Computed values

| crystal | system | method | mean d_C-C to the surface prior to the kick [Å] | net Bader charge of the kicked carbon atom prior to recoil [e] | average net atomic charge (Bader) per C atom bonded to it before the recoil is applied [e] |
|---|---|---|---|---|---|
| free-standing single-layer graphene | recoil ejection of C from the surface, outward kick perpendicular to the surface on the top-layer C that is the highest atom, 3 C-C surface bonds, 3.91 nm² supercell at 0 K | r2SCAN | 1.42 | -0.01 | 0.00 |